First-principles data

A Cl substitutional on Si in pyrite-type SiN$_2$ (1/16 substitution) was studied in r2SCAN, where its total spin magnetic moment of the cell equals 1 μB and its maximum spin magnetic moment on a single atom equals 0.268 μB.
Within r2SCAN, a neutral Al self-interstitial in hexagonal AlGd$_3$MgS$_7$ (No. 173) (24-atom supercell) is found to have a total spin magnetic moment of the cell of 43 μB and a maximum spin magnetic moment on a single atom of 7.207 μB.
Within PBEsol, a neutral P-on-In antisite (site 1 of 3) in orthorhombic ordered In$_{0.875}$Al$_{0.125}$P (No. 42) (32-atom supercell) (remark: doubtful) is found to have a total spin magnetic moment of the cell of 0.164 μB and a maximum spin magnetic moment on a single atom of 0.023 μB.
Within r2SCAN, a neutral Se vacancy defect (site 2 of 3) in trigonal SnHf$_4$S$_7$Se$_3$ (No. 156) (45-atom supercell) (remark: doubtful: the moment doesn't fit the electron count, so bands are partly filled on this k-mesh) is found to have a total spin magnetic moment of the cell of 1.695 μB and a maximum spin magnetic moment on a single atom of 0.253 μB.